Computed values

When OH on Se's site in free-standing monolayer GeSe (puckered) is calculated with HSE06 (remark: one charge is never the lowest in HSE06 (negative U); such values missed their lab check), the donor level (0/+1) above Ev is 0.93 eV, the donor level (0/+1) below Ec is 0.98 eV, the (+1/0) charge transition level relative to the vacuum level is -4.18 eV, the acceptor level (-1/0) above Ev is 0.80 eV, the acceptor level (-1/0) below Ec is 1.11 eV and the (0/-1) charge transition level relative to the vacuum level is -4.32 eV.
We ran r2SCAN on hexagonal carborundum [P63mc, hexagonal] (wurtzite structure, in tension along [0001], other stresses relaxed) and found that its minimum phonon frequency over q-points commensurate with a small supercell at a tensile strain of 12.5% (excluding acoustic modes at Γ, imaginary given as negative) is 5.58 THz.
When the Li–Ca complex (LiGa–CaGa) in monoclinic gallia (charge 0, spin 1/2, on the Ga site with 4 O at a mean 1.84 Å and the Ga site with 6 O at a mean 2.00 Å, about C1 symmetry, nucleus: Ga with 4 O at 1.79 to 2.00 Å, 2.77 Å from the atom with the most spin) is calculated with r²SCAN on HSE06 geometries, the e²qQ/h for ⁶⁹Ga is 56.5 MHz and the Voronoi spin population of the atom is -0.002 electrons.
When the N-terminated rock-salt TaN(111) / C11b MoSi2(110) junction (listed from the bottom up, matched at 7:3 surface cells, strained by up to 2.6%, each crystal's close-packed rows turned from the last one's by 19°) is calculated with RPBE (remark: the same calculation in r2SCAN missed its lab check; an idealized interface; a layer is distorted or partly rebuilt; counted to the lower form of the bare face), the work of adhesion (WoA) at the bottom TaN/top MoSi2 interface is 1.33 J/m2.
We ran PBEsol ΔSCF on r²SCAN+rVV10 geometries on a C atom (in C9H15Pt; bonded to 2 H and C, and to Pt of the surface) of the adsorbed product of the step Pt(MeCp)Me3 → C9H15Pt* + H* (Pt(MeCp)Me3 dissociates at a C-H bond of the ring's methyl) on p(2×2)-O/Pt(111) (0.25 ML, fcc hollow) (coverage 0.94 per nm²) (remark: its lab check passed, but had no case like this; the program warned about the relaxation's electronic state; the product may have lower forms) and found that its C 1s core-level binding energy (CLBE, Fermi-level reference, aligned to one measured peak) is 283.66 eV.
When a substitutional Rh atom in the top layer of Cu(100) is calculated with r²SCAN+rVV10 on rescaled rev-vdW-DF2 geometries (remark: the same calculation in rev-vdW-DF2 missed its lab check on pure metals), the energy to replace one copper atom with rhodium using the elemental solids as reservoirs is 0.42 eV and the segregation energy relative to the equivalent site 5.4 Å below the surface (negative if this site is favored) is 0.44 eV.
We ran r²SCAN+rVV10 on WSe2 [P63/mmc] (2H polytype, in tension along [10-10], other stresses relaxed) and found that its volume change at 15% tensile strain is 8.9 %, its volume change at 17.5% tensile strain is 10.5 %, its volume change at 20% tensile strain is 12.0 %, its volume change at 22.5% tensile strain is 13.4 %, its volume change at 25% tensile strain is 14.7 % and its volume change at 27.5% tensile strain is 16.3 %.
We ran optB88-vdW//rev-vdW-DF2 on Ni(CH3)Cl surface species on a Ni2Al3(10-11) slab with aluminum termination (remark: the same calculation in rev-vdW-DF2 missed its lab check) and found that its ΔE_form (ref. Ni(s), CH4(g), HCl(g), H2(g)) is -2.23 eV.
We ran r²SCAN on HSE06 geometries on the Zr–Ca complex (ZrAl–CaAl) in α-aluminium oxide [R-3c, rhombohedral] (charge +2, spin 1, about C1 symmetry, nucleus: Al with 6 O at 1.79 to 2.16 Å, 2.16 Å from the atom with the most spin) (remark: the isotropic part lacks core polarization) and found that its a_iso(²⁷Al) is -9.38 MHz and its ²⁷Al anisotropic hyperfine constant b (A∥ = a + 2b) is 0.16 MHz.
When Al on the Si site (AlSi) in cubic trimolybdenum silicide [Pm-3n, cubic] is calculated with r2SCAN (remark: not checked against measurements), the dissolution energy of Al with elemental bulk Al and Si as reference states is 0.22 eV.
When Al diffusion along the Σ5 (001) twist grain boundary in bcc Mo is calculated with r2SCAN (remark: this method missed its lab check), the ΔE for moving the solute from its most stable bulk Mo site to the segregation site (negative = downhill) is -0.28 eV.
We ran B3LYP-D4/C-PCM on the TS3 structure on the aqueous-phase pathway for Si–N scission of Si(CH3)(NH2)2-NHSiH3 (a molecular model of SiCN) by the H2F3⁻ anion (3 further explicit waters, etchant at 1 mol/L, associative path; at this point: Si-F forms) and found that its Si(central)–N(leaving) bond length is 1.767 angstrom, its imaginary frequency (absolute value) is 126 1/cm, its interatomic distance r(Si-F) for the developing bond is 2.514 angstrom and its angle of the bond being formed to the leaving-group bond is 164 deg.
We ran ωB97X-D3(BJ) on the gas-phase abstraction WO2Cl2 + SiCl3 → WO2Cl + SiCl4 and found that its ΔSr(T = 298 K, P = 1 bar) is -4.0 J/(mol K) and its ΔZPVE from reactants to products is 0.2 kJ/mol.
We ran r²SCAN+rVV10 on a free-standing HfO2 slab (parent phase: non-polar orthorhombic Pbcn, orientation: (011), cation layers: 8) (indexed on a 4.9 × 5.7 × 5.2 Å cell, with 3 H2O taken up on each face per 38 Å² cell) (remark: the same calculation in HSE06 missed its lab check; sensitive to the arrangement of H; the k-mesh can miss a band edge) and found that its depth of the bulk valence band maximum below the average of the two surface vacuum levels is 6.71 eV.
When a Zn atom (with a share of the trapped electrons; neighbours O at 1.96, 2.01 and 2.16 Å; nearest metal Ga at 2.61 Å; 1.9 Å from the defect) at an O vacancy holding one H (charge -1; as H on metal; the missing O was bonded to 1 Ga and 3 Zn; nearest metals Ga at 1.7 Å, Zn at 1.9 Å, Zn at 2.1 Å, Zn at 2.3 Å and Ga at 3.5 Å) in a-Ga-Zn-O (cation ratio Ga:Zn = 1:2) is calculated with HSE06 on r²SCAN geometries (remark: such values missed their lab check; a learned potential made the glass; metals trap two of the electrons, and in HSE06 such forms are almost never as stable as charge +1), the nuclear quadrupole coupling constant C_Q of ⁶⁷Zn is 19.3 MHz and the ηQ is 0.51.
When perovskite BaTiO3 with 4 K for Ba and 4 Nb for Ti per 8 formula units (one quasi-random cell, stress-free, space group Cc, pseudocubic axes a ≤ b ≤ c, single domain at 0 K and fixed strain) is calculated with LDA (remark: the same calculation in r2SCAN+rVV10 missed its lab check; the cell is polar, so this may be a frozen ferroelectric's response), the mean static relative permittivity is 114, the static relative permittivity along the a axis is 147, the static dielectric constant along b is 96.8 and the static dielectric constant along c is 96.8.
We ran LC-ωPBE-D3(BJ)/SMD//B3LYP-D4 on the aqueous cleavage of the Mo-O bond of MoO2(OH)-OMoO2OH (a cluster model of MoO3) by HF (1 further explicit water, etchant at 1 mol/L, a path on which the metal first binds the new group) (remark: this method missed its lab check; no saddle was found, so a constrained structure stands in for it; includes the metal's uptake of water; the metal may hold too few waters; forms with a further bridge, which can be much lower, were left out) and found that its relative free energy of TS2 at 25 °C (Mo-O cleavage, separated reactants taken as zero) is 26.5 kJ/mol.
When the reaction Si-O + H2S → Si-SH + H-O of one molecule with one Si-O bond in organosilicate glass (SiCOH) with CH2 as a quarter of its bridges (modelled as Si32C16O48H32) (at one 1.62 Å bond picked for a low product, with the attacked Si bonded to 4 O, and the leaving O to 2 Si at an angle of 131° to the bond, in the product) is calculated with r²SCAN+rVV10 (remark: the glass is a bond-switching model), the distance between the attacked Si and the leaving O is 3.03 angstrom, the Si–S_mol distance at the attacked Si is 2.12 angstrom, the distance of the transferred hydrogen atom from the molecule's sulfur atom is 5.32 angstrom and the distance between the leaving O and the transferred H is 0.97 angstrom.
We ran r²SCAN+rVV10 on SiH2(NHtBu)2 adsorbed on hydroxylated wurtzite ZnO(0001), with 5.6 bridging OH per nm² (coverage 0.69 per nm², intact) (remark: the slab has an unscreened polarization field; a bond of the surface opens) and found that its E_def,surf is 1.99 eV, its adsorbate deformation energy is 2.67 eV, its adsorbate-surface interaction energy E_int at the adsorbed geometry is -6.84 eV and its non-local dispersion part of the adsorption energy is -0.82 eV.
When indium at the Σ3 (112)[1-10] symmetric tilt grain boundary in fcc rhodium (one solute atom per 0.71 nm²) is calculated with r2SCAN (remark: only its sign was checked against measurements), the Rice-Wang embrittlement energy per solute atom, signed negative for embrittlers and positive for cohesion enhancers, solute not redistributed after cleavage is -0.56 eV and the change in work of separation per unit area (solute left in its as-cleaved position) is -0.13 J/m2.
We ran PBEsol on HSE06 geometries on interstitial Ir in wurtzite GaN [P63mc] (charge 0, spin 1/2, about Cs symmetry, nucleus: Ga with 4 N at 1.91 to 1.96 Å, 4.28 Å from the atom with the most spin) and found that its e²qQ/h for ⁶⁹Ga is 3.72 MHz and its Voronoi spin population of the atom is 0.001 electrons.
When a C atom (in C2H5OSi; bonded to 2 H, O and C) of the adsorbed product of the step O-H* + (O)2Si(OEt)2* → (O)3Si(OEt)* + EtOH (earlier: Si(OEt)4 binds at O-H and loses OEt as EtOH, then the grafted group loses OEt as EtOH to another O-H) on amorphous SiO2 with 4.1 OH per nm² (coverage 0.69 per nm²) is calculated with PBEsol ΔSCF on r²SCAN+rVV10 geometries (remark: not checked against measurements; one small patch, and a learned potential made the glass; the surface is metastable, as it has a lower form; the product may have lower forms), the ΔEB(C 1s) relative to gas-phase tetraethyl orthosilicate (C bonded to 2 H, O and C) is -0.04 eV.
When an H atom (of a hydroxyl; nearest O at 0.984 and 1.82 Å; its O has Zn at 1.96 Å (which has 4 O), Zn at 2.06 Å (4 O), In at 2.22 Å (6 O)) at interstitial H (charge +1; as a hydroxyl; nearest metals Zn at 2.4 Å, Zn at 2.4 Å, In at 2.7 Å, In at 2.9 Å and Ga at 3.0 Å) in amorphous In-Ga-Zn oxide (In:Ga:Zn = 3:1:1) is calculated with HSE06 on r²SCAN geometries (remark: such values missed their lab check, which had only other elements; a learned potential made the glass), the ²H quadrupole coupling C_Q (eQV_zz/h) is 0.237 MHz and the ηQ is 0.06.
When a Ga atom (bonded to 4 O; 3.52 Å from the defect) at an O vacancy holding one H (charge -1; as H on metal; the missing O was bonded to 3 Ga; nearest metals Ga at 1.7 Å, Ga at 1.7 Å, Ga at 1.7 Å, Ga at 3.5 Å and Ga at 3.7 Å) in a-In–Ga–Zn–O with cation ratio In:Ga:Zn = 1:4:1 is calculated with r2SCAN (remark: not checked against measurements; a learned potential made the glass; metals trap two of the electrons, and in HSE06 such forms are almost never as stable as charge +1; without the cell's charged background, about 0.2 eV higher per unit of positive charge; with the core hole its sign may differ), the initial-state Ga 1s core-level binding energy shift relative to the Ga average in the defect-free film is -0.48 eV and the Ga 1s BE shift (initial state only, same atom, defective minus pristine) is -0.17 eV.
When Ge–Ge bond cleavage in GeH(GeH3)2-GeH3 (Ge cluster model) by H2O, assisted by H3PO4, in aqueous solution (3 further explicit waters, etchant at 1 mol/L, direct path with no adduct) is calculated with ωB97M-V/C-PCM//B3LYP-D4 (remark: this method missed its lab check; no saddle was found, so a constrained structure stands in for it), the free energy of TS1 (forming Ge-O, breaking Ge-Ge) relative to isolated reactants at 25 °C is 207.4 kJ/mol.
We ran BEEF-vdW on rev-vdW-DF2 geometries on an ordered monolayer of the alkyne C20H38 (R-C≡CH → RCC* + ½ H2, R = octadecyl) on clean Al(111) (4.84 molecules per nm², 1 per cell) (remark: not checked against measurements) and found that its bare-surface work function Φ0 is 4.32 eV.
When Rh(CH2CHCH2)(CO)2* dissociating into Rh(CO)2* and CH2CHCH2* on Si-terminated RhSi (MnP type) (011) (indexed with b < a < c) precovered with 12.6 Si per square nanometre (1.58 nm² cell) is calculated with harmonic transition-state theory on RPBE//rev-vdW-DF2 (remark: an adsorbed state may be short-lived; the search may have missed a lower arrangement of the layer; may be too fast, as any rise to the separated fragments isn't counted), the log10(k1/s⁻¹), forward step, T = 200 °C is 13.0, the log10(k1/s⁻¹), forward step, T = 300 °C is 13.1 and the log10(k1/s⁻¹), forward step, T = 400 °C is 13.1.
When interstitial Li in zinc-blende AlP [F-43m] (with the pure elements as reservoirs) is calculated with HSE06 (remark: a lower state may be missing; not checked against measurements), the formation energy ΔEf with the Fermi level at the center of the bandgap is -0.61 eV, the most stable charge state with the Fermi level at midgap is 1 e and the defect formation energy of the +1 charge state for EF at the valence band edge is -1.76 eV.
When the Y–Be complex (YAl–BeAl) in aluminium nitride (in its lowest form at each charge) is calculated with r2SCAN (remark: not checked against measurements), the relaxation volume of the defect with charge -1, electron chemical potential at the VBM is 8.7 Å3, the relaxation volume of the defect with charge -1, electron chemical potential at the CBM is 1.9 Å3, the ∂E^f/∂ε_biax, (001) plane, tensile ε > 0, q = -1, EF = VBM is -353 meV/%, the minimum ∂E_form/∂ε over orientations, uniaxial tension along [100] with lateral relaxation, charge state -1, Fermi level at Ev is -132 meV/% and the upper limit over orientations of the formation energy vs. tensile strain slope, uniaxial stress along [100], charge -1, Fermi energy at the valence band edge is -114 meV/%.
We ran r²SCAN on HSE06 geometries on Ti on Hf's site next to a vacancy of Si in HfSiO4 [I41/amd] (charge -3, spin 1/2, about Cs symmetry, nucleus: Hf with 8 O at 1.97 to 2.40 Å, 2.12 Å from the atom with the most spin) and found that its Voronoi spin population of the atom is -0.007 electrons.
When tetragonal (P42/nmc) Hf0.5Zr0.5O2 with Sc on 6.25% of the cation sites and H on 3.12% of the anion sites (stress-free, one quasi-random Hf15Zr15Sc2O62H2 cell) is calculated with LDA (remark: the same calculation in r2SCAN+rVV10 missed its lab check), the energy difference from the polar Pca2_1 phase, E − E(Pca2_1) is 34.2 meV per formula unit.
When a Cl atom (in Cl2Nb; bonded to Nb; one of 2 alike) of reacted NbCl5 (split into Cl2Nb (on Si) and 3 × Cl (on Si)) on clean Si(100)-p(2×2) with buckled dimers (coverage 0.85 per nm²) is calculated with r²SCAN ΔSCF on r²SCAN+rVV10 geometries (remark: not checked against measurements; other products may be lower), the ΔEIS(Cl 2p3/2) relative to Cl bonded to Nb in gaseous NbCl5, averaged over 5 such Cl atoms is -0.12 eV.